Calculated properties

polar orthorhombic (Pca21) Hf₀.₅Zr₀.₅O₂ with Ta on 6.25% of the cation sites and N on 3.12% of the anion sites, cell and ions relaxed to zero stress, single Hf₁₅Zr₁₅Ta₂O₆₂N₂ SQS cell, single-domain state, 1 along the long axis, 3 along P measured from the fluorite phase; LDA (remark: not checked against measurements); elastic constant C11 419 GPa; elastic constant C22 413 GPa; elastic constant C33 400 GPa; elastic constant C23 141 GPa; elastic constant C13 133 GPa; elastic constant C12 169 GPa
the Lu adatom on Al/Lu-terminated C15 Al2Lu(110), ideal cut, lowest-energy termination; r2SCAN + transition-state theory with r2SCAN vibrations (remark: this method missed its lab check on pure metals' adatoms; its lowest form is Lu on Al's site plus Al adatom; a lower path may exist; uses lower magnetic states in which it wasn't relaxed; a lower electronic state may exist; this ideal face wouldn't be stable in equilibrium); log10 of the surface-defect hopping diffusivity in cm²/s at 300 °C, transverse to [1̄10] -21.0; lg(δD) for surface mass transport, δD in cm³/s, T = 100 °C, across [1̄10], stoichiometric crystal -45.0; lg(δD) for surface mass transport, δD in cm³/s, T = 300 °C, across [1̄10], stoichiometric crystal -32.4; lg(δD) for surface mass transport, δD in cm³/s, T = 400 °C, across [1̄10], stoichiometric crystal -28.8